B3NO6 in C2, start: HSE06 by GW (G0W0@HSE06) → calculated band gap 6.70 eV